Computed values

Formula	Symmetry	Theory	Average DOS within approximately ±0.4 eV of the Fermi level [states/eV per atom]
MgAuGa	No. 189	WC	0.292